Computed values

Task: estimate the PET-OMat-S (machine-learned potential) result for YSc2GaN4 in Cmmm.
Answer: GH 101.5 GPa, aggregate Young's modulus Y (VRH) 254.8 GPa, Poisson's ratio (Hill) 0.256, longitudinal sound velocity vl (polycrystalline) 7.645 km s⁻¹, speed of sound (shear waves, polycrystal) 4.380 km s⁻¹ and θD^el 633.6 K

Task: estimate the DFT-LDA result for orthorhombic O6 Pb1 Sn1 Ti2 in No. 38 (remark: doubtful: it relaxed to a cell whose proportions differ from the given one's by over 8%).
Answer: GH 46.66 GPa, aggregate Young's modulus Y (VRH) 118.7 GPa, Poisson's ratio (Hill) 0.272, longitudinal sound velocity vl (polycrystalline) 4.621 km s⁻¹, speed of sound (shear waves, polycrystal) 2.585 km s⁻¹ and θD^el 371.0 K

Q: What does PET-OMAD-S (machine-learned potential) give for HgAsP in P3m1?
A: The GH is 13.30 GPa, the aggregate Young's modulus Y (VRH) is 32.56 GPa, the C11 is 83.67 GPa, the C12 is 16.99 GPa, the C13 is 15.02 GPa and the C33 is 9.99 GPa.

Q: What does PET-OMat-S (machine-learned potential) give for BaPdP in P-6m2?
A: The GH is 23.14 GPa, the aggregate Young's modulus Y (VRH) is 61.86 GPa, the C11 is 108.4 GPa, the C12 is 71.38 GPa, the C13 is 33.23 GPa and the C33 is 89.49 GPa.

Task: estimate the PET-OMAD-S (machine-learned potential) result for orthorhombic Ir1 Ti3 in No. 63.
Answer: GH 61.31 GPa, aggregate Young's modulus Y (VRH) 162.8 GPa, Poisson's ratio (Hill) 0.327, longitudinal sound velocity vl (polycrystalline) 5.094 km s⁻¹, speed of sound (shear waves, polycrystal) 2.582 km s⁻¹ and θD^el 348.1 K
Experimentally, Ir1 Ti3 (A15, Pm-3n) has a Debye temperature of 238 K.

Q: What does DFT (PBEsol) give for cubic Al1 Pt1 V1 in No. 216?
A: The GH is 66.98 GPa, the aggregate Young's modulus Y (VRH) is 177.7 GPa, the C11 is 237.6 GPa, the C12 is 137.8 GPa, the C44 is 81.56 GPa and the Poisson's ratio (Hill) is 0.327.

Q: What does PET-OMAD-S (machine-learned potential) give for tetragonal Cd4 Mg1 Se5 in No. 119?
A: The GH is 14.01 GPa, the aggregate Young's modulus Y (VRH) is 38.42 GPa, the C11 is 73.16 GPa, the C12 is 32.33 GPa, the C13 is 44.39 GPa and the C33 is 59.16 GPa.

Q: What does DFT (PBEsol) give for tetragonal Mn1 O6 Se1 Sr2 in No. 87 (remark: not the ground state)?
A: The GH is 51.11 GPa, the aggregate Young's modulus Y (VRH) is 139.1 GPa, the C11 is 285.6 GPa, the C12 is 93.52 GPa, the C13 is 118.2 GPa and the C33 is 271.7 GPa.